First-principles data

1. interstitial H atom in the vicinity of the a-ZrO₂/a-Al₂O₃ interface, 2.2 Å from interface 1 in a-Al₂O₃, bonded to 1 O for q = +1 and to 1 Al for q = -1: HSE06 (remark: one site in one model; the H stays a proton, with its electrons on the stack's own atoms; this method missed its lab check) isotropic Zr-91 hyperfine coupling of the atom with the most spin (charge state 0) 41.0 MHz